{"formula": "amorphous TiO2 with 4.1 OH per nm²", "case": "full inhibitor layer of trimethoxy(propyl)silane (bound by Si(nPr)(OMe)3 + H* → SiC5H13O2* + CH4O), 1.46 nm² cell, 2.0 molecules per nm²", "xc": "HSE06-D3(BJ)//r2SCAN+rVV10", "remark": "r2SCAN+rVV10 missed its lab check on layers' densities and losses; one patch of a glass that a learned potential made; sensitive to the site", "mean ΔE_rxn per molecule [eV]": -1.10, "ΔE_rxn for re-adsorbing the most weakly bound molecule [eV]": -0.89}
{"formula": "Al(CH2CHCH2)(C2H5)2* dissociation into Al(C2H5)2* and CH2CHCH2* on the Al/Ni-terminated NiAl(110) surface", "xc": "rev-vdW-DF2", "remark": "this method missed its lab check", "activation energy from the adsorbed reactant [eV]": 0.15, "transition-state energy referenced to the vapour-phase reactant [eV]": -1.33}
{"formula": "gaseous SiBr2I2", "xc": "PBE0-D3(BJ)", "permanent electric dipole moment [D]": 0.31, "HOMO energy (E_HOMO) [eV]": -7.86, "calculated ΔE_HOMO-LUMO [eV]": 5.59, "vibrational zero-point energy [kJ/mol]": 12.2, "S° at 298 K [J/(mol K)]": 404}
{"formula": "elementary step Mo(PF2)(PF3)2* + * → Mo(PF2)(PF3)* + PF3* on Mo(110)", "xc": "r2SCAN+rVV10//rev-vdW-DF2", "remark": "this method puts whole depositions too far uphill", "ΔE_rxn (species adsorbed separately) [eV]": -0.88}
{"formula": "the gas-phase reaction CoBr2 + H2 → CoHBr + HBr", "xc": "r2SCAN-D4//PBE0-D3(BJ)", "remark": "not checked against measurements", "enthalpy of reaction at 298 K [kJ/mol]": 173.7}
{"formula": "zirconium(IV) carbide (ZrC)", "sg": "Fm-3m", "case": "cleavage along the (211) plane, a cut that shares one atomic plane's atoms between the two sides, with C outermost on one side and Zr on the other", "xc": "r²SCAN", "remark": "r2SCAN probably overstates the clean faces' magnetism; this cut was chosen for its relaxed work, and a flat one may break fewer bonds", "decohesion energy without relaxation at a separation of 1.05 Å beyond the equilibrium interplanar spacing [J m⁻²]": 4.433, "decohesion energy without relaxation at a separation of 1.4 Å beyond the equilibrium interplanar spacing [J m⁻²]": 5.928, "decohesion energy without relaxation at a separation of 1.9 Å beyond the equilibrium interplanar spacing [J m⁻²]": 7.477, "decohesion energy without relaxation at a separation of 2.6 Å beyond the equilibrium interplanar spacing [J m⁻²]": 8.345, "decohesion energy without relaxation at a separation of 3.6 Å beyond the equilibrium interplanar spacing [J m⁻²]": 8.752, "rigid separation energy in the large-separation limit [J m⁻²]": 8.985}
{"formula": "AlN(10-10) fully covered with Al–NH2 and N–H groups (one adsorbate per top-layer Al or N)", "case": "band of the scissor of NH2 bonded to Al (4 modes per cell) at the reacting site after the step N-H* + HfCl4 → N-HfCl3* + HCl, slab model with a cell area of 0.9 nm²", "xc": "rev-vdW-DF2", "remark": "the product may have lower forms", "intensity-weighted average harmonic wavenumber [cm^-1]": 1541}
{"formula": "periclase (magnesium monoxide)", "case": "Na–vacancy complex (NaMg–VO), lowest-energy configuration for each charge state", "xc": "DD-r2SCAN", "remark": "the supercell may bias an open shell's anisotropy; not checked against measurements", "(dE_f/dε_∥)_min over orientations, (001) biaxial strain, tension positive, q = 0 [meV/%]": -133, "maximum dE_f/dε over defect orientations for biaxial tensile strain in the (001) plane, charge state 0 [meV/%]": -71, "rate of change of the formation energy with uniaxial-stress tensile strain along [110], q = 0, lowest value over orientations [meV/%]": -62, "maximum ∂E_form/∂ε over orientations, uniaxial tension along [110] with lateral relaxation, charge state 0 [meV/%]": -33}
{"formula": "zinc-blende Si0.5Ge0.5", "sg": "F-43m", "case": "Tc substitutional on Si (TcSi), ordered compound, not a random alloy, M_tot(q = +1) = 2 μB, M_tot(q = 0) = 1 μB", "xc": "HSE", "remark": "such values missed their lab check", "free-to-bound emission linewidth at 0 K (electron capture in charge state +1) [eV]": 0.10}
{"formula": "cluster of 2 copper atoms on the (0001) face of α-Al2O3 fluorinated with 15.3 bridging fluorine atoms per square nanometer", "case": "lowest-energy structure found, unreacted with the surface", "xc": "GGA-PBEsol", "remark": "the same calculation in r2SCAN+rVV10 missed its lab check", "cluster binding energy per atom vs. separated adatoms on the surface (positive = bound) [eV]": 1.28, "detachment energy of one atom to an isolated adatom [eV]": 2.55, "E/atom above the bulk metal [eV]": 2.78, "E_b = (E_slab + n E_atom − E_cluster/slab)/n [eV]": 1.30}
{"formula": "reaction Ta((CH3)3CNH)(NH2)* → Ta((CH3)3CNH)(NH)* + H* on N-terminated ε-TaN(10-11)", "xc": "harmonic transition-state theory on rev-vdW-DF2", "remark": "this method missed its lab check on barriers", "log10(k_1/s⁻¹), forward step, T = 200 °C": 5.3, "log10(k_1/s⁻¹), forward step, T = 300 °C": 6.8, "log10(k_1/s⁻¹), forward step, T = 400 °C": 7.9, "common logarithm of the rate constant of the back reaction in s⁻¹ per site, at 300 °C and unit coverages": -2.8}
{"formula": "amorphous mixed oxide of indium, gallium and zinc in the atomic proportions 1:1:4", "case": "In atom (bonded to 6 O; to 5 O without the defect; 2.67 Å from the defect) at interstitial H (charge -1; as a hydroxyl; nearest metals Zn at 2.5 Å, In at 2.5 Å, Zn at 2.6 Å, Zn at 2.6 Å and In at 2.7 Å)", "xc": "r²SCAN", "remark": "not checked against measurements; a learned potential made the glass; it may ionize in a larger cell; metals trap two of the electrons, and in HSE06 such forms are almost never as stable as charge +1; includes a lasting rearrangement of the glass; without the cell's charged background, about 0.2 eV higher per unit of positive charge; with the core hole its sign may differ", "initial-state In 1s core-level binding energy shift relative to the In average in the defect-free film [eV]": 0.15, "defect-induced initial-state shift in the In 1s binding energy of the same atom [eV]": 0.23}
{"formula": "dissociation of an isolated HfOF molecule into HfF and O⁻ upon capture of a free electron", "xc": "ωB97M-V//ωB97X-D3(BJ)", "remark": "not checked against measurements", "0 K thermochemical threshold energy [eV]": 5.58}
{"formula": "gaseous RuBr(CO)4⁺", "case": "singlet, cation of: bromotetracarbonylruthenium", "xc": "ωB97X-D3(BJ)", "ZPE correction [eV]": 0.967}
{"formula": "amorphous SiO2 with 4.1 OH per nm²", "case": "MoOCl4 adsorbed on a full inhibitor layer of butylphosphonic acid (bound by BuPO3H2 + OH* → PC4H10O3* + H2O; 3.4 per nm²), 1.45 nm² cell, gas at 10 Pa", "xc": "transition-state theory on rev-vdW-DF2//r2SCAN+rVV10", "remark": "not checked against measurements; one patch of a glass that a learned potential made; the slab has a lower form; with estimated vibrations", "log10 of the equilibrium fractional coverage by the intact molecule at 400 °C, ignoring reactions": -9.3}
{"formula": "C15b ZrCu5", "case": "r2SCAN-optimized geometry", "xc": "LAK + Boltzmann transport with a constant mean free path", "remark": "not checked against measurements", "transverse orbital magnetoresistance Δρ/ρ at Bλ = 100 T nm (averaged over three axes) [%]": 0.77, "transverse orbital magnetoresistance Δρ/ρ at Bλ = 1000 T nm (averaged over three axes) [%]": 28, "three-axis-averaged longitudinal orbital magnetoresistance at Bλ = 100 T·nm [%]": 0.42, "three-axis-averaged longitudinal orbital magnetoresistance at Bλ = 1000 T·nm [%]": 9.3}
{"formula": "aqueous cleavage of the Si-O bond of Si(CH2Cl)(OH)2-OSiH3 (a cluster model of a low-k film or a silane's monolayer) by HF with H3O⁺", "case": "microsolvated by 3 additional H2O, c(preassociated etchant) = 1 mol/L, associative path", "xc": "r2SCAN-D4/SMD//B3LYP-D4", "remark": "this method missed its lab check; the change with temperature is unreliable", "decadic logarithm of the Eyring–Polanyi rate per bond in s⁻¹ at 80 °C with the pre-formed etchant complex at 1 mol dm⁻³": 1.6}
{"formula": "pristine W(110)", "case": "H2 adsorbed on a full inhibitor layer of pyridine (bound by pyridine → C5H4N* + ½ H2; 4.7 per nm²), 1.48 nm² periodic slab model", "xc": "RPBE//r2SCAN+rVV10", "remark": "r2SCAN+rVV10 missed its lab check on layers' densities and losses", "energy of molecular adsorption, with negative values meaning bound [eV]": 0.09}
{"formula": "single nitrogen vacancy near the interface of fully strained Al0.25Ga0.75N on (0001)-oriented GaN", "case": "6.1 Å into the Al0.25Ga0.75N from interface 1, the Ga face, (0001), of GaN against Al0.25Ga0.75N, at a site bonded to 1 Al + 3 Ga, Fermi level at the VBM of GaN, against N2 molecules", "xc": "HISS", "remark": "one site in one model; not checked against measurements", "formation energy (q = +3) [eV]": -0.44, "formation energy (q = +2) [eV]": 0.52, "formation energy (q = +1) [eV]": 1.43, "formation energy (q = 0) [eV]": 5.09, "formation energy (q = -1) [eV]": 8.93}
{"formula": "gas-phase reaction SiEt4 + NH3 → SiEt3(NH2) + C2H6", "xc": "transition-state theory on ωB97M-V//PBE0-D3(BJ)", "remark": "not checked against measurements; the barrier from the reactants' complex may be much higher", "log10 of the reaction frequency per molecule (s⁻¹) in 100 Pa of co-reactant at 200 °C": -22.2, "log10 of the reaction frequency per molecule (s⁻¹) in 100 Pa of co-reactant at 300 °C": -17.8, "log10 of the reaction frequency per molecule (s⁻¹) in 100 Pa of co-reactant at 400 °C": -14.7}
{"formula": "bare TiSi2(001) in the C54 phase", "case": "reaction HfCl4 → HfCl4* (between the inhibitors) at a full inhibitor layer of bis(dimethylamino)dimethylsilane (bound by SiMe2(NMe2)2 → SiC4H12N* + C2H6N*; 1.3 per nm²), 1.57 nm² periodic slab model", "xc": "rev-vdW-DF2//r2SCAN+rVV10", "remark": "not checked against measurements; the slab has a lower form", "ΔE, separated reactants → adsorbed products [eV]": -2.57}
{"formula": "La5Cu4P4O4Cl2", "sg": "I4/mmm", "case": "r2SCAN structure", "xc": "r²SCAN", "a-axis ρ₀λ figure of merit in the constant-mean-free-path approximation [×10⁻¹⁶ Ω m²]": 35.2, "ρ₀λ product along c (constant mean free path approximation) [×10⁻¹⁶ Ω m²]": 8360, "constant-mean-free-path ρλ (harmonic mean over the three principal axes) [×10⁻¹⁶ Ω m²]": 52.8}
{"formula": "amorphous mixed oxide of indium, gallium and zinc in the atomic proportions 3:1:2", "case": "O atom (bonded to 2 In, 1 Ga and 1 Zn; 3.30 Å from the defect) at an O vacancy (charge +2; the missing O was bonded to 1 In, 2 Ga and 1 Zn; nearest metals Zn at 2.0 Å, In at 2.1 Å, Ga at 2.2 Å, Ga at 2.3 Å and In at 3.7 Å)", "xc": "r²SCAN", "remark": "not checked against measurements; a learned potential made the glass; includes a lasting rearrangement of the glass; without the cell's charged background, about 0.2 eV higher per unit of positive charge; with the core hole its sign may differ", "initial-state O 1s core-level binding energy shift relative to the O average in the defect-free film [eV]": 0.20, "defect-induced initial-state shift in the O 1s binding energy of the same atom [eV]": 0.07}
{"formula": "the gas-phase reaction ZnEt2 + H2S → ZnEt(SH) + C2H6", "xc": "CCSD(T)//PBE0-D3(BJ)", "remark": "not checked against measurements", "enthalpy of reaction at 298 K [kJ/mol]": -118.0}
{"formula": "Ga2O3 (amorphous)", "case": "O atom (bonded to 3 Ga; 2.67 Å from the defect) at an O vacancy holding two H (charge +2; as one H on metal and a hydroxyl; the missing O was bonded to 3 Ga; nearest metals Ga at 1.8 Å, Ga at 1.9 Å, Ga at 2.2 Å, Ga at 2.8 Å and Ga at 2.9 Å)", "xc": "HSE06 on r2SCAN geometries", "remark": "such values missed their lab check; a learned potential made the glass", "¹⁷O quadrupole coupling constant (C_Q) [MHz]": 5.25}
{"formula": "baddeleyite (zirconium oxide)", "case": "C–vacancy complex (CO–VO), charge -1, spin 1/2, on the O site with 4 Zr at a mean 2.21 Å and the O site with 3 Zr at a mean 2.09 Å, about C1 symmetry, nucleus: Zr with 6 O at 2.04 to 2.28 Å, with the most spin", "xc": "PBEsol on HSE06 geometries", "net unpaired spin inside the atomic Voronoi polyhedron [electrons]": 0.303}
{"formula": "gaseous CH3", "case": "p = 10 Pa, p(N2) = 100 Pa", "xc": "unimolecular rate theory on ωB97M-V//PBE0-D3(BJ)", "remark": "this method missed its lab check on main-group rates", "decadic logarithm of the maximum total rate coefficient for single-step unimolecular decomposition in s⁻¹ at 100 °C": -52.8, "decadic logarithm of the maximum total rate coefficient for single-step unimolecular decomposition in s⁻¹ at 200 °C": -39.3, "decadic logarithm of the maximum total rate coefficient for single-step unimolecular decomposition in s⁻¹ at 300 °C": -30.5, "decadic logarithm of the maximum total rate coefficient for single-step unimolecular decomposition in s⁻¹ at 400 °C": -24.3}
{"formula": "Al3Ir", "sg": "P6_3/mmc", "case": "V_Al–V_Ir complex", "xc": "r²SCAN", "remark": "not checked against measurements; a lower path may exist; the crystal distorts easily, so it may depend on the cell", "saddle-point volume minus initial-state volume for a basal-plane jump [Å3]": 7.7, "Vineyard attempt frequency in the basal plane [THz]": 11, "absolute value of the imaginary vibrational frequency at the transition state for diffusion within the basal plane [THz]": 1.8}
{"formula": "polar orthorhombic ZrO2 (space group 29) with cation-site Ca at 3.12% and compensating O vacancies on 1.56% of the O sublattice", "case": "(001) film, 0% biaxial strain, Zr31CaO63 SQS cell, homogeneous polarization switching via Pbcm with O crossing the cation planes", "xc": "r2SCAN+rVV10", "remark": "not checked against measurements", "polarization switching barrier [meV per formula unit]": 134.0, "ΔE(reversed − initial), same dopant site occupancy [meV per formula unit]": -0.1, "switched charge density along c divided by two (P_s) [μC/cm²]": 65.3}
{"formula": "bare TiN(100)", "case": "reaction [C6H18NSi2]* + Ru(EtCp)2 → EtCp* + [C6H18NSi2]Ru(EtCp)* (Ru(EtCp)2 = bis(ethylcyclopentadienyl)ruthenium) at a full inhibitor layer of hexamethyldisilazane (bound by SiMe3(NHSiMe3) → Si2C6H18N* + ½ H2; 1.7 per nm²), less one molecule per cell,, 1.78 nm² cell, gas at 10 Pa", "xc": "transition-state theory on r2SCAN+rVV10", "remark": "not checked against measurements; from a constrained structure, not a true saddle; its electronic state is in doubt; with estimated vibrations", "log10(ν / s⁻¹) of the reaction out of the adsorbed state at 250 °C": 13.5, "log10 of the first-order rate constant for reaction of the adsorbed species, in s⁻¹, at 250 °C": -21.0}
{"formula": "gaseous YC12H42N3Si6 in the saturated vapor over solid Y2(C4H14NSi2)6 (C4H14NSi2 has SMILES C[SiH](C)[N-][SiH](C)C)", "case": "molecular crystal, space group P-1, 2 formula units per primitive cell", "xc": "PBE0-D4//rev-vdW-DF2", "remark": "the same calculation in rev-vdW-DF2 missed its lab check on differences between like compounds; melting and decomposition are ignored; this method overstates metal-organics' vapor pressures, on average over tenfold", "y_i at T_sat(1 Torr)": 1}
{"formula": "copper dialuminide (CuAl2)", "sg": "I4/mcm", "case": "Pt substitutional on Al (PtAl)", "xc": "RPBE on r2SCAN geometries", "remark": "not checked against measurements", "E_sol(Pt), μ_Pt = E_bulk(Pt), μ_Al = E_bulk(Al) [eV]": -0.73}